Formula  Symmetry  Case  Theory  Surface energy [J/m²]
monoclinic ordered In0.25Al0.75N  Cm  (10-1) slab  r²SCAN  1.94
monoclinic ILa4O4Sb  P2/m  (100) slab  r2SCAN+D4  0.58
ZnAt2  P-3m1  (01-12) surface  r²SCAN  0.05
cubic B3Ba4KN6  Im-3m  (111) slab  r²SCAN  0.82